Simulation summary

[HSE] HgPb2Br4(001) surface (C2/m), 14.4 Å film: ionization potential = 6.92 eV